Calculated properties

r2SCAN on HSE06 geometries gives the fluorine-scandium pair (F(O)–Sc(Hf)) in o-HfO2 in Pca2_1, #29 (charge -1, spin 1/2, on the O site with 3 Hf at a mean 2.10 Å, about C1 symmetry, nucleus: Hf with 7 O at 2.04 to 2.26 Å, 3.25 Å from the atom with the most spin) (remark: this charge is never the stable one; the electron may be partly the host's own) an atomic spin population (Voronoi partitioning) of 0.225 electrons.